GGA-PBEsol predicts that Co3GaAl2 [I4/mmm, no. 139] (ordered, space group I4/mmm, 67% unlike pairs) has a formation enthalpy of -0.54 eV/atom.
MS1 gives Ca3InNSb2 [Immm, no. 71] a formation enthalpy of -0.78 eV/atom.
DFT-LDA predicts that W2VO6 [P42/mnm, no. 136] (remark: doubtful: it includes the strain energy of another functional's geometry) has a formation enthalpy of -2.45 eV/atom.
DFT-LDA gives BaLaSn2O6 [P4/mmm, no. 123] (remark: doubtful: it includes the strain energy of another functional's geometry) a formation enthalpy of -2.58 eV/atom.
GGA-PBEsol gives Cs2PuO2Br4 [C2/m] a formation enthalpy of -2.03 eV/atom.
r²SCAN predicts that Cr2AgN [Pmmn] (remark: not the ground state; doubtful: it includes the strain energy of another functional's geometry) has a formation enthalpy of -0.08 eV/atom.
r2SCAN-L gives Pd2CuSn [Pmmn, no. 59] (remark: doubtful: it includes the strain energy of another functional's geometry) a formation enthalpy of -0.35 eV/atom.
PET-MAD-S 1.6 (machine-learned potential) gives CsVN2 [Fd-3m] a formation enthalpy of -0.99 eV/atom.
HSE predicts that Au4Co3IrTe8 [R-3m, no. 166] (remark: doubtful: it includes the strain energy of another functional's geometry) has a formation enthalpy of -0.19 eV/atom.
MACE-MPA-0 (machine-learned potential) gives Ni3AgIn2Bi [Cm, no. 8] a formation enthalpy of 0.01 eV/atom.
PET-OMat-S (machine-learned potential) gives V3W3RhGa [R3, no. 146] a formation enthalpy of -0.12 eV/atom.
PET-OMat-S (machine-learned potential) gives Hf3ScP2 [P-4m2, no. 115] a formation enthalpy of -0.87 eV/atom.